Computed values

crystal; space group; case; functional; remark; result
Be2Cd2S3Te(11-20) slab; P3m1, no. 156; 3.9-Å-thick slab; DFT-PBE; -; surface energy -0.07 J/m2
Se; P3121; neutral Cu interstitial, 27-atom cell, from the pure elements; DFT (r2SCAN); doubtful: it includes the strain energy of another functional's geometry; formation energy 1.68 eV